First-principles data

A substitutional As impurity neighboring a substitutional As impurity in diamond cubic Si (ground-state configuration in each charge state) was studied in hybrid DFT (HSE06) (remark: the pair may not be bound), where its transition level above valence band (+1/0) equals 0.84 eV, its pressure coefficient of the transition level's height above the valence band (+1/0) equals -4 meV/GPa and its pressure coefficient of the transition level's depth below the conduction band (+1/0) equals -13 meV/GPa.

A Hg-on-Zr substitution in monoclinic ZrO2 (overall spin moment 1 μB when the defect charge is +1, 0 μB when it is 0, metastable arrangement when it is +1) was studied in HISS (remark: this method missed its lab check), where its transition level above valence band (+1/0) equals 1.34 eV and its transition level below conduction band (+1/0) equals 4.80 eV.

S on O's site in monoclinic HfO2 (P21/c) (in its lowest form at each charge) was studied in hybrid DFT (HSE06) (remark: not checked against measurements), where its transition level above valence band (+2/0) equals 2.04 eV, its pressure coefficient of the transition level's height above the valence band (+2/0) equals -9 meV/GPa and its pressure coefficient of the transition level's depth below the conduction band (+2/0) equals 9 meV/GPa.

free-standing single layer of 1T-SnSe2 with one adsorbed chlorine atom was studied in r²SCAN+rVV10 + spin-orbit coupling (remark: such values missed their lab check), where its transition level above valence band (+1/-1) equals 0.76 eV, its transition level below conduction band (+1/-1) equals 0.32 eV and its transition level relative to the vacuum level (+1/-1) equals -5.54 eV.

A Si interstitial in ordered Hf0.5Zr0.5O2 (P-1) (alloy with an ordered atomic arrangement) was studied in G₀W₀@r²SCAN + r²SCAN relaxation energies (remark: a lower state may be missing; the host's gap may be too narrow; not converged with the cell's size; not checked against measurements), where its transition level above valence band (+2/0) equals 4.43 eV.

A B-on-Si substitution neighboring an O vacancy defect in hafnon (HfSiO4) (ground-state configuration in each charge state) was studied in HSEsol (remark: not checked against measurements), where its transition level above valence band (+1/0) equals 4.89 eV, its pressure coefficient of the transition level's height above the valence band (+1/0) equals -2 meV/GPa and its pressure coefficient of the transition level's depth below the conduction band (+1/0) equals 24 meV/GPa.

Within DD-RSH-CAM, an As-on-Se substitution in 2H-MoSe2 (P63/mmc) (remark: may be too deep; this method missed its lab check) is found to have a transition level above valence band (0/-1) of 0.20 eV and a transition level below conduction band (0/-1) of 1.18 eV.

A C interstitial in zinc-blende GaSb (F-43m) was studied in hybrid DFT (HSE06) (remark: an unsure finite-size correction; a lower state may be missing; spin-orbit coupling matters here, and is left out; not converged with the cell's size; this method missed its lab check), where its transition level above valence band (0/-1) equals 0.76 eV and its transition level below conduction band (0/-1) equals 0.12 eV.